First-principles data

VCu3 [No. 221] by HSE -> density of states within about 0.2 eV of the Fermi energy 0.224 states/eV per atom, spin polarisation in the vicinity of the Fermi level -17.84 %, elastic modulus C11 143.6 GPa, elastic modulus C12 96.01 GPa, elastic modulus C44 63.02 GPa, maximum spin magnetic moment on a single atom 2.769 μ_B